Simulation summary

| crystal | symmetry | functional | result |
|---|---|---|---|
| orthorhombic ClO3SeY | Pnma | r²SCAN | formation energy relative to the convex hull 0.0 meV/atom; cohesive energy (E_coh) 4.97 eV atom⁻¹; density ρ 3.75 g/cm³ |
| monoclinic BiCuLi4O6 | C2 | r²SCAN | magnitude of the Cu quadrupole coupling constant 0.553 MHz; highest-frequency Cu NQR line 0.277 MHz |
| monoclinic AuNSc3 | C2/c | r²SCAN | density ρ 6.82 g/cm³ |
| monoclinic CsKS3Ti | C2/c | r²SCAN with spin–orbit coupling | VB spin splitting 0.00 meV; valence-band spin-splitting coefficient α 0.00 eV Å; CB spin splitting 0.00 meV; conduction band spin splitting parameter αc 0.00 eV Å |
| monoclinic Br3ITc | Cc | r²SCAN+rVV10 | electron occupation of the 4d subshell per technetium atom 5.5; technetium 4d band centre (filled states only, valence band top at zero) -2.89 eV; electron occupation of the 5p subshell per iodine atom 5.1; iodine 5p band centre (filled states only, valence band top at zero) -1.50 eV; electron occupation of the 4p subshell per bromine atom 5.2; bromine 4p band centre (filled states only, valence band top at zero) -2.70 eV |
| hexagonal CuGa2PtTi2 | P-6m2 | r²SCAN | bulk modulus B 153 GPa |
| monoclinic C4H2O4Pb | P2_1/c | r²SCAN+rVV10 shifted to the HSE06 gap | energy at which direct absorption first reaches 1 per micrometre 4.66 eV; calculated absorption onset relative to the band gap 0.25 eV; energy at which direct absorption first reaches 10 per micrometre 4.96 eV; direct contribution to the absorption coefficient at 589 nm 0.00 per μm; theoretical maximum power conversion efficiency of a 0.5 μm thick solar cell from direct absorption 0.0 % |
| Li4RhSnO6 | C2 | r²SCAN | minimum Rh–O interatomic distance 1.96 Å; minimum Li–O interatomic distance 2.02 Å; minimum Sn–O interatomic distance 2.06 Å |
| Li2SrCdCl6 | C2/c | r²SCAN+rVV10 | volume 24.9 A^3/atom |
| triclinic C12H26N2O10 | P-1 | r²SCAN+rVV10 shifted to the HSE06 gap | zero-frequency electronic refractive index 1.57; high-frequency dielectric constant 2.46; real refractive index (589 nm) 1.58; birefringence Δn at long wavelengths 0.154; optical birefringence at 589 nm 0.162; Abbe value 70 |
| orthorhombic Cu2GaS4Sb | Pmn2_1 | r²SCAN | effective electron mass in the a direction 0.39 m_0; me*[001] 0.45 m_0; electron effective mass along b 2.2 m_0 |
| Tl2NpI2Cl4 | C2/m | r²SCAN+rVV10 | calculated band gap 1.35 eV |